| Formula | Case | Functional | Remark | Segregation energy from the film's middle (negative if favorable) [eV per Zr] |
|---|---|---|---|---|
| a free-standing (-111) film of 6 cation layers cut from monoclinic (P21/c) HfO2 | bare, doped with 1 Zr for Hf per 44 Å² cell, dopants in the outermost cation layer | LDA on r²SCAN+rVV10 geometries | the same calculation in r2SCAN+rVV10 missed its lab check | -0.115 |